Simulation summary

When interstitial S in IrO2 (P42/mnm) (S takes a site of O and pushes that atom out, under 1 bar each of H2S and H2, if no compound forms) is calculated with RPBE on rescaled r2SCAN geometries (remark: not checked against measurements), the log10 of the equilibrium concentration of dissolved S in atoms per host atom at 100 °C is -65.7, the log10 of the equilibrium concentration of dissolved S in atoms per host atom at 400 °C is -37.8 and the log10 of the equilibrium concentration of dissolved S in atoms per host atom at 800 °C is -24.8.
When sulfur in an interstitial position in ZrSi₂ (Cmcm, orthorhombic) (S kicks out one Si and occupies its site, S₂ partial pressure of 1 bar, neglecting compound formation) is calculated with RPBE on rescaled r2SCAN geometries (remark: not checked against measurements), the log10 of the equilibrium concentration of dissolved S in atoms per host atom at 100 °C is -42.4, the log10 of the equilibrium concentration of dissolved S in atoms per host atom at 400 °C is -25.5 and the log10 of the equilibrium concentration of dissolved S in atoms per host atom at 800 °C is -17.6.
We ran PBEsol on rescaled RPBE geometries on sulfur in an interstitial position in Co (P6₃/mmc, hexagonal) (ferromagnetic, H₂S and H₂ partial pressures of 1 bar each, assuming no compound formation) (remark: not checked against measurements) and found that its log10 of the equilibrium concentration of dissolved S in atoms per host atom at 100 °C is -35.4, its log10 of the equilibrium concentration of dissolved S in atoms per host atom at 400 °C is -20.6 and its log10 of the equilibrium concentration of dissolved S in atoms per host atom at 800 °C is -13.5.
When sulfur in an interstitial position in Ti₅Si₃ (P6₃/mcm, hexagonal) (p(H₂S) = p(H₂) = 1 bar, assuming no compound formation) is calculated with RPBE on rescaled r2SCAN geometries (remark: not checked against measurements; beyond the dilute limit, so only a formal value), the log10 of the equilibrium concentration of dissolved S in atoms per host atom at 100 °C is 28.7, the log10 of the equilibrium concentration of dissolved S in atoms per host atom at 400 °C is 14.2 and the log10 of the equilibrium concentration of dissolved S in atoms per host atom at 800 °C is 7.7.
When sulfur in an interstitial position in PtAl₂ (Fm3̄m, cubic) (S kicks out one Pt and occupies its site, S₂ partial pressure of 1 bar, neglecting compound formation) is calculated with RPBE on rescaled r2SCAN geometries (remark: not checked against measurements; the lowest interstitial has a host atom off its site, which may take a high barrier to reach; in the undisturbed crystal it would dissolve less, bind to vacancies much more strongly and perhaps move faster; beyond the dilute limit, so only a formal value), the log10 of the equilibrium concentration of dissolved S in atoms per host atom at 100 °C is 0.3 and the log10 of the equilibrium concentration of dissolved S in atoms per host atom at 400 °C is -1.6.